the reaction SiH3CH3* → CH3* + SiH3* on Si-terminated TaSi2(10-12) precovered with 7.9 CH3O per nm², 1.53 nm² cell by RPBE//rev-vdW-DF2 (remark: the surface itself rearranges; the layer rearranges into a lower form than its reference; an adsorbed state may be short-lived; it may split as it lands; the layer has a lower arrangement that the search missed; the barrier may be too high, as the path starts above the reactants' lowest state; counts from the reactant's rearranged layer; the top may be too high, as its layer is in a higher form than the reactant's; the search may have missed a lower arrangement of the layer; may include a further rebuilding of the surface; the reactant is unbound in this method, so this means little) => activation barrier relative to the adsorbed reactant 5.09 eV
one adsorbed aluminum atom at a step with a triangular microfacet (B type) on the (111) surface of platinum by r2SCAN+rVV10 (remark: this method missed its lab check on barriers; the slab's magnetism may be an artefact) => diffusion barrier for hops on the terrace above the step 0.283 eV, diffusion barrier for hopping along the lower step edge 0.239 eV, step-descent barrier by hopping, from the upper step edge 0.419 eV, ΔEES for the hopping mechanism, ETS(descent) − ETS(terrace) 0.208 eV, step-edge exchange barrier for downward transport, referenced to the adatom at the upper edge 0.333 eV, EES (exchange), descent saddle relative to terrace saddle 0.122 eV
adsorbate-free amorphous Al2O3, etch step *AlBr + HBr(g) → *AlBr-Br + H (on 1 Br) (HBr splitting its H-Br bond; once the site has reacted with 1 HBr), Al site with starting neighbours O 1.71 Å, O 1.79 Å, O 1.82 Å, Br 2.27 Å, cell area 1.11 nm² by r2SCAN+rVV10 (remark: not checked against measurements; a lower path may exist; one patch of a glass that a learned potential made; other bonds change too; the product isn't quite the equation's) => reverse activation energy 0.71 eV
sphalerite (ZnS), interstitial arsenic atom, best-case growth conditions for incorporation, μ_As = 0 eV with the elemental standard state as zero by r2SCAN with HSE06 band edges + a polaron self-interaction correction (remark: a lower state may be missing; not checked against measurements) => defect formation energy of the 0 charge state for EF at the valence band edge 4.26 eV, midgap formation energy 4.26 eV
N-Si2Ga dangling bond near the polar Al0.25Ga0.75N/Si3N4 interfaces, 1.5 Å into the amorphous Si3N4 from interface 1, the metal face, (0001), of Al0.25Ga0.75N against Si3N4, total charge 0, reaction: N-H + H′2 → N-H′ + HH′ by r2SCAN + harmonic transition-state theory (remark: one path at one site in one model; only H's modes are counted; no tunnelling; not checked against measurements) => ratio of forward rate constants for H and D, kf(H)/kf(D), at 125 °C 3.1, ratio of forward rate constants for H and D, kf(H)/kf(D), at 400 °C 2.4, kr,H/kr,D at 125 °C 3.1, kr,H/kr,D at 400 °C 2.4
ZB InP, carbon-oxygen pair (C_P–O_P), charge 0, Cs symmetry, local vibrational mode: the 2nd highest of 6 by PBEsol at r2SCAN's lattice (remark: the structure may be metastable in r2SCAN) => harmonic vibrational frequency (64-site supercell, single k-point) 509 cm^-1
NbSi2 (space group P6_222), boron displaced off-center from the niobium lattice site by DFT (PBEsol) (remark: not checked against measurements; only metastable, as the same atoms are lower as a pair) => relative formation energy of B (most stable site = 0) under extreme Si-rich conditions, at which a native defect forms at no energy cost 0.82 eV
amorphous indium gallium zinc oxide with an atomic ratio of In:Ga:Zn = 10:1:1, O atom (bonded to 3 In and 1 Zn; 3.01 Å from the defect) at an O vacancy holding one H (charge -1; as H on metal; the missing O was bonded to 2 In and 1 Ga; nearest metals In at 1.6 Å, In at 2.1 Å, Ga at 2.4 Å, Zn at 3.6 Å and In at 3.9 Å) by HSE06 on r2SCAN geometries (remark: such values missed their lab check; a learned potential made the glass; it may ionize in a larger cell; metals trap two of the electrons, and in HSE06 such forms are almost never as stable as charge +1) => nuclear quadrupole coupling constant C_Q of ¹⁷O 2.18 MHz
acid hydrolysis of the In–O bond in the In2O3 cluster model In(OH)2(H2O)-OIn(OH)2(H2O) by aqueous H3O⁺, reactants plus 3 explicit H2O, etchant conc. 1 M, hydrolysis route by ωB97M-V/SMD//B3LYP-D4 (remark: this method missed its lab check; the change with temperature is unreliable; the metal has fewer neighbors than in many solids, so may react far more easily than its film; the metal may hold too few waters; ωB97M-V's barriers on metals are below measured ones; forms with a further bridge, which can be much lower, were left out) => free energy of activation ΔG_act (80 °C, max. rise from reactants or any prior minimum) 43.3 kJ mol⁻¹, log10(k_Eyring/s⁻¹) per bond at 80 °C with 1 mol/L etchant 6.5, free energy of activation ΔG_act (160 °C, max. rise from reactants or any prior minimum) 42.7 kJ mol⁻¹, log10(k_Eyring/s⁻¹) per bond at 160 °C with 1 mol/L etchant 7.8
zinc-blende GaP (space group F-43m), Si on Ga's site next to interstitial H, charge +1, spin 1/2, about C3v symmetry, nucleus: H with 1 P at 1.62 Å and 1 Si at 1.63 Å, part of the defect, 1.62 Å from the atom with the most spin by HSE06 hybrid DFT (remark: this charge is never the stable one) => ¹H isotropic hyperfine coupling constant -73.0 MHz, electron–nuclear dipolar coupling A_dip of ¹H (A∥ = A_iso + 2A_dip) 27.5 MHz, spin density integrated over the atom's Voronoi cell 0.148 electrons, s contribution to the site's PAW-sphere spin magnetisation -0.017 electrons, net p-electron spin within the atom's projector augmented-wave sphere 0.016 electrons
Nb2N (space group P-31m), vacancy-mediated migration of rhodium, substitutional on the Nb site, paired with a Nb vacancy, chemical potentials limited by the elemental phases or spontaneous vacancy formation, competing compounds neglected by r2SCAN meta-GGA (remark: this method missed its lab check; diffusion in real samples may be far faster) => activation energy for diffusion including vacancy formation in the niobium-rich limit 5.43 eV, activation energy for diffusion including vacancy formation in the nitrogen-rich limit 3.85 eV
hydroxylated α-cristobalite SiO2(101) (single silanols, 4.9 OH/nm²), reaction O-Si(SiCl3)Cl2* + H2O + NH3 → O-Si(SiCl3)Cl(OH)* + NH3·HCl (co-reactant's ligand exchange; following O-H* + Si2Cl6 → O-Si(SiCl3)Cl2* + HCl; the grafted Si is bonded to one O of the surface; SiCl3 = trichlorosilyl), cell area 1.63 nm² by transition-state theory on HSE06-D3(BJ)//r2SCAN+rVV10 (remark: r2SCAN+rVV10 missed its lab check on barriers; the products lie above the transition state) => log10(kf/s⁻¹) at 100 °C starting from the adsorbed pre-reaction complex 9.4, log10(kf/s⁻¹) at 200 °C starting from the adsorbed pre-reaction complex 10.0, log10(kf/s⁻¹) at 300 °C starting from the adsorbed pre-reaction complex 10.4, log10(kf/s⁻¹) at 400 °C starting from the adsorbed pre-reaction complex 10.7